Computed values

Task: estimate the r2SCAN result for Ru at the Σ9 (114)[1-10] symmetric tilt grain boundary in fcc Cu (substituting for Cu on the boundary plane, one solute atom per 1.08 nm²) (remark: this method missed its lab check).
Answer: segregation energy from a substitutional site in bulk Cu (negative if bound) 0.11 eV

Task: estimate the RPBE result for Mo segregant at the Ti-terminated Cu(111)/TiN(111) coincidence interface (1 solute per 0.66 nm², 4:3 surface unit cell match, twist angle 30°, TiN strain -2.4% and -2.4%) (remark: not checked against measurements; an idealized interface, with no sites tried inside the TiN).
Answer: segregation energy from a substitutional site in bulk Cu (negative if bound) (most stable site) -0.91 eV